First-principles data

BaAg2SnSe4 (I222) by HSEsol => theoretical least direct gap 1.12 eV, density 5.95 g/cm³, energy above competing phases -33 meV/atom; vs experimental value: density = 5.941 g/cm³ (orthorhombic, X-ray density)
ThNiSn (F-43m) by r2SCAN => net moment 0.00 μB/atom
AgNbMoO6 (Pnma) by r2SCAN+rVV10 => density 5.41 g/cm³, cohesive energy 5.75 eV/atom
LiMgAs (F-43m) by r2SCAN => density 3.00 g/cm³, energy above competing phases 325 meV/atom, cohesive energy 2.62 eV/atom
Ba5(O2)4(OH)2 (P1) by r2SCAN => Young's modulus 81 GPa
CsBePO4 (F-43m) by HSE06 => net moment 0.00 μB/atom
AgHgSBr (Pmma) by HSE06 => theoretical least direct gap 2.69 eV
Sr3Si2O7 (I4/mmm) by PBE => net moment 0.00 μB/atom
CoZn3 (Pm-3m) by r2SCAN => theoretical band gap 0.00 eV
ReCl4 (P2/c) by r2SCAN+rVV10 => largest atomic moment 1.63 μB, magnetisation 0.00 T, lead of parallel spins over the best other order -15 meV per magnetic atom
Tl2PtS2 (Pbam) by r2SCAN => density 9.12 g/cm³, energy above competing phases 29 meV/atom, cohesive energy 3.62 eV/atom
CoIrBeSi (F-43m) by r2SCAN => largest atomic moment 0.83 μB, magnetisation 0.00 T, size of the spin polarisation at Fermi level 0.0 %, lead of parallel spins over the best other order -53 meV per magnetic atom